Computed values

the vapor-phase reaction of the amidinate Rh(Me-amd)(CO)2 with GeH4 yielding RhH(Me-amd)(GeH3)(CO)2 (Me-amd: N,N'-dimethylacetamidinate) was studied in ωB97X-D3(BJ), where its Hirshfeld charge on the Rh in the product equals 0.28 e.